## a-InGaZnO (In:Ga:Zn = 2:3:1), O atom (bonded to 1 In and 2 Ga; 2.33 Å from the defect) at an O vacancy (charge +2; the missing O was bonded to 4 In; nearest metals In at 2.2 Å, In at 2.4 Å, In at 2.6 Å, Ga at 2.7 Å and In at 2.8 Å)
DFT-r2SCAN results
remark: not checked against measurements; a learned potential made the glass; without the cell's charged background, about 0.2 eV higher per unit of positive charge; with the core hole its sign may differ
O 1s BE shift (initial state only) vs. mean O BE of the defect-free film: 0.23 eV
initial-state O 1s core-level binding energy shift relative to the same atom in the defect-free structure: 0.57 eV

## a-GaZnO (Ga:Zn = 1:1), O atom (bonded to 2 Ga and 1 Zn; 2.75 Å from the defect) at an O vacancy holding two H (charge 0; as two H on metals; the missing O was bonded to 2 Ga and 1 Zn; nearest metals Ga at 1.8 Å, Zn at 2.0 Å, Zn at 3.0 Å, Zn at 3.1 Å and Ga at 3.2 Å)
DFT-r2SCAN results
remark: not checked against measurements; a learned potential made the glass; includes a lasting rearrangement of the glass; with the core hole its sign may differ
O 1s BE shift (initial state only) vs. mean O BE of the defect-free film: -0.21 eV
initial-state O 1s core-level binding energy shift relative to the same atom in the defect-free structure: -0.08 eV

## amorphous In-Ga oxide (In:Ga = 2:1), O atom (bonded to 3 In; 3.89 Å from the defect) at interstitial H (charge -1; as a hydroxyl; nearest metals In at 2.8 Å, In at 2.8 Å, In at 3.0 Å, In at 3.0 Å and In at 3.2 Å)
DFT-r2SCAN results
remark: not checked against measurements; a learned potential made the glass; metals trap two of the electrons, and in HSE06 such forms are almost never as stable as charge +1; includes a lasting rearrangement of the glass; without the cell's charged background, about 0.2 eV higher per unit of positive charge; with the core hole its sign may differ
O 1s BE shift (initial state only) vs. mean O BE of the defect-free film: -0.41 eV
initial-state O 1s core-level binding energy shift relative to the same atom in the defect-free structure: -0.12 eV

## amorphous In-Ga-Zn oxide (In:Ga:Zn = 1:1:2), O atom (bonded to 2 In and 2 Zn; to 2 In and 1 Zn without the defect; 3.17 Å from the defect) at an O vacancy holding one H (charge -1; as H on metal; the missing O was bonded to 1 In, 1 Ga and 2 Zn; nearest metals In at 1.6 Å, Ga at 1.6 Å, Zn at 2.5 Å, Ga at 2.9 Å and Zn at 2.9 Å)
DFT-r2SCAN results
remark: not checked against measurements; a learned potential made the glass; metals trap two of the electrons, and in HSE06 such forms are almost never as stable as charge +1; without the cell's charged background, about 0.2 eV higher per unit of positive charge; with the core hole its sign may differ
O 1s BE shift (initial state only) vs. mean O BE of the defect-free film: -0.57 eV
initial-state O 1s core-level binding energy shift relative to the same atom in the defect-free structure: 0.36 eV

## a-GaZnO (Ga:Zn = 5:1), O atom (bonded to 2 Ga and 1 Zn; 2.60 Å from the defect) at an O vacancy holding two H (charge 0; as two H on metals; the missing O was bonded to 2 Ga and 1 Zn; nearest metals Ga at 1.7 Å, Ga at 1.9 Å, Zn at 2.0 Å, Ga at 3.0 Å and Ga at 3.2 Å)
DFT-r2SCAN results
remark: not checked against measurements; a learned potential made the glass; with the core hole its sign may differ
O 1s BE shift (initial state only) vs. mean O BE of the defect-free film: -0.49 eV
initial-state O 1s core-level binding energy shift relative to the same atom in the defect-free structure: -0.25 eV

## a-InGaZnO (In:Ga:Zn = 2:1:2), O atom (bonded to 1 In, 1 Ga and 2 Zn; to 1 Ga and 2 Zn without the defect; 3.77 Å from the defect) at an O vacancy holding two H (charge +2; as one H on metal and a hydroxyl; the missing O was bonded to 1 In, 1 Ga and 1 Zn; nearest metals Ga at 1.7 Å, In at 2.3 Å, Zn at 2.4 Å, In at 3.3 Å and Zn at 3.4 Å)
DFT-r2SCAN results
remark: not checked against measurements; a learned potential made the glass; without the cell's charged background, about 0.2 eV higher per unit of positive charge; with the core hole its sign may differ
O 1s BE shift (initial state only) vs. mean O BE of the defect-free film: 0.19 eV
initial-state O 1s core-level binding energy shift relative to the same atom in the defect-free structure: 0.03 eV

## a-GaZnO (Ga:Zn = 2:1), O atom (bonded to 1 Ga and 2 Zn; 2.94 Å from the defect) at an O vacancy (charge +2; the missing O was bonded to 2 Ga and 1 Zn; nearest metals Ga at 1.9 Å, Ga at 2.2 Å, Zn at 2.5 Å, Ga at 3.4 Å and Ga at 3.5 Å)
DFT-r2SCAN results
remark: not checked against measurements; a learned potential made the glass; without the cell's charged background, about 0.2 eV higher per unit of positive charge; with the core hole its sign may differ
O 1s BE shift (initial state only) vs. mean O BE of the defect-free film: -0.34 eV
initial-state O 1s core-level binding energy shift relative to the same atom in the defect-free structure: -0.10 eV

## amorphous In-Ga-Zn oxide (In:Ga:Zn = 1:2:1), O atom (bonded to 1 In, 2 Ga and 1 Zn; 3.56 Å from the defect) at interstitial H (charge +1; as a hydroxyl; nearest metals Ga at 2.3 Å, In at 2.6 Å, Ga at 2.8 Å, Ga at 2.8 Å and Ga at 2.9 Å)
DFT-r2SCAN results
remark: not checked against measurements; a learned potential made the glass; without the cell's charged background, about 0.2 eV higher per unit of positive charge; with the core hole its sign may differ
O 1s BE shift (initial state only) vs. mean O BE of the defect-free film: 0.53 eV
initial-state O 1s core-level binding energy shift relative to the same atom in the defect-free structure: 0.05 eV